A V$_{\mathrm{Cs}}$[0] center (next to 2 As, 4 Ca, 4 Cs and 4 P) in Ca$_{2}$Cs$_{2}$PAs (#99) (48-atom supercell, referenced to the pure elements) was studied in GGA-PBEsol, where its defect formation enthalpy ΔH$_{f}$ equals 1.86 eV.
Within r2SCAN+SOC, the (10-11) surface of Au4InGa2 (R-3m) (3.6 Å film) (remark: doubtful: it includes the strain energy of another functional's geometry) is found to have a γ$_{surf}$ of 0.60 J/m^2.
Within PET-OMat-S (machine-learned potential), Ru2RhCo2Al5 (Pm) is found to have a Hill-averaged shear modulus G$_{H}$ of 110.3 GPa, a Hill-averaged Young's modulus of 276.0 GPa, an ω$_{max}$(Γ) of the simulation cell of 395.1 cm^-1, a mixing energy relative to Ru$_{3}$Co$_{2}$Al$_{5}$ and Rh$_{3}$Co$_{2}$Al$_{5}$ in the P2/m structure of -19.37 meV/atom, a Poisson's ratio (Hill) of 0.252 and a longitudinal sound speed in the polycrystalline material of 6.780 km s⁻¹.
Zn$_{2}$CdS$_{3}$(1 0 0) surface (#44) (film 7.7 angstroms in thickness) was studied in GGA-PBEsol, where its EA equals 3.91 eV.
A Si$_{\mathrm{Co}}$[0] center in CoRhScSi$_{2}$ (#119) (25-atom simulation cell) was studied in GGA-PBEsol, where its average DOS within approximately ±0.4 eV of the Fermi level equals 0.505 states/eV per atom.
Within GGA-PBEsol, a Co$_{\mathrm{Fe}}$ center (10-fold site) in Fe$_{6}$B$_{2}$Si (#71) (1/24 substitution) is found to have a substitution energy E$_{sub}$ of -0.13 eV.
Within r2SCAN+rVV10, a two-dimensional structure of Sn$_{2}$ZrS$_{4}$Se$_{2}$ (#12) (1 monolayer) is found to have an average electron effective mass of 0.64 m_e.
Within GGA-PBEsol, an Al$_{\mathrm{i}}$[0] center in AlBP$_{2}$ (#31) (32-atom supercell, referenced to the pure elements) is found to have a defect formation enthalpy ΔH$_{f}$ of 2.01 eV.
AlGa$_{2}$B$_{2}$As$_{5}$(11$\bar{2}$0) surface (#160) (film 5.6 angstroms in thickness) was studied in GGA-PBEsol (remark: doubtful: the cell isn't fully relaxed), where its work function Φ equals 5.07 eV.
K3NaAu2Bi2 (Pm) was studied in RS-DDH, where its calculated maximum gap around the Fermi energy equals 1.117 eV and its calculated energy of the lowest unoccupied state relative to the highest occupied state equals 1.117 eV.
AlIn$_{4}$N$_{5}$ (#119) was studied in SCAN, where its directionally averaged hole effective mass (harmonic mean) equals 0.148 m_e.
Within HSE, CrCu$_{2}$Se$_{4}$ (#121) is found to have a calculated smallest direct gap of 1.036 eV.
MoHf$_{5}$N$_{6}$(10$\bar{1}$0) surface (#189) (film 9.2 angstroms in thickness) was studied in GGA-PBEsol, where its work function Φ equals 3.95 eV.
Within HSE12s, a neutral Al vacancy in NiAs-type AlP (P63/mmc) (72-atom cell) is found to have an average DOS within approximately ±0.4 eV of the Fermi level of 0.211 states/eV per atom.
Within PBEsol+DMFT, a neutral Nb vacancy in TiNbCo6 (Fm-3m) (32-atom cell) is found to have a largest local d moment surviving at long times in the paramagnet of 0.481 Bohr magnetons and a largest instantaneous d-shell magnetic moment of 1.734 Bohr magnetons.
Within TM, MnZr$_{2}$Hf$_{3}$ (#65) (remark: doubtful: it includes the strain energy of another functional's geometry) is found to have a formation energy of -0.04 eV atom⁻¹.